Computed values

| formula | space group | system | method | ionization potential [eV] |
|---|---|---|---|---|
| ordered Sc0.5Al0.25In0.25N (010) surface | Cm | d_slab = 4.7 Å | r2SCAN+D3(BJ)-ATM | 4.24 |
| ordered Si0.5Ge0.5 (10-10) surface | R-3m | 5.7-Å-thick slab passivated with hydrogen | HSE06@PBE | 5.35 |